First-principles data

## amorphous SiO2 with 4.1 OH per nm², reaction O-H* + Ru(EtCp)2 → O-Ru(EtCp)* + EtCpH (Ru(EtCp)2 = bis(ethylcyclopentadienyl)ruthenium) at a full inhibitor layer of acetic acid (bound by AcOH + OH* → C2H3O2* + H2O; 3.4 per nm²), less one molecule per cell,, 1.45 nm² cell
r²SCAN+rVV10 results
remark: one patch of a glass that a learned potential made; the slab has a lower form
Bader charge of the reacting O atom at the transition state: -1.57 e
Bader charge of the reacting H atom at the transition state: 0.25 e
Bader charge of the reacting Ru atom at the transition state: 0.80 e
Bader charge of the reacting C atom at the transition state: -0.13 e